a-SiO<sub>2</sub> slab with 4.1 surface OH per nm², reaction O-H* + Ru(tmm)(CO)3 → O-Ru(CO)3(tmm·H)* (Ru(tmm)(CO)3 = tricarbonyl(trimethylenemethane)ruthenium) at a full inhibitor layer of (3-aminopropyl)triethoxysilane (bound by APTES + H* → SiC7H18NO2* + C2H6O; 1.4 per nm²), 1.45 nm² periodic slab, gas held at 10 Pa | transition-state theory on rev-vdW-DF2//r²SCAN+rVV10 (remark: not checked against measurements; an unconfirmed saddle; one patch of a glass that a learned potential made; the slab has a lower form; with estimated vibrations) | log10 k<sub>fwd</sub> (k<sub>fwd</sub> in s⁻¹, adsorbed reactant) at 250 °C -6.6